First-principles data

| crystal | space group | functional | result |
|---|---|---|---|
| LiCoFeF6 | P312 | r2SCAN+U | D_calc 3.90 g/cm3; formation energy ΔEcp relative to the most competing phases 36 meV atom⁻¹ |
| monoclinic NaCuMnO4 | Pm | r2SCAN+U | theoretical band gap 0.84 eV |